Computed values

r2SCAN run on low-density amorphous InGaZnO4 (5.53 g/cm³), Zn atom (bonded to 4 O; 4.00 Å from the defect) at an O vacancy (charge +2; the missing O was bonded to 2 In and 1 Zn; nearest metals In at 2.2 Å, In at 2.4 Å, Zn at 2.6 Å, Zn at 3.7 Å and Zn at 3.7 Å) (remark: not checked against measurements; a learned potential made the glass; without the cell's charged background, about 0.2 eV higher per unit of positive charge; with the core hole its sign may differ) finished: initial-state chemical shift of the Zn 1s binding energy from its mean in the defect-free film = 0.20 eV, Zn 1s binding energy shift without final-state effects, relative to the same atom in the absence of the defect = 0.02 eV